rhombohedral CdInAsS (R3m), (11-20) facet; HSE06, as a correction to r²SCAN+rVV10; ionisation energy by HSE06: 5.42 eV; electron affinity by HSE06 at the most stable face: 4.41 eV
Cd4Al6O12Te (I-43m), (100) surface; HSE06, as a correction to r²SCAN+rVV10 (remark: a learned potential puts a cut that couldn't be used 0.65 J/m² lower); ionisation energy by HSE06: 8.28 eV; electron affinity by HSE06: 4.36 eV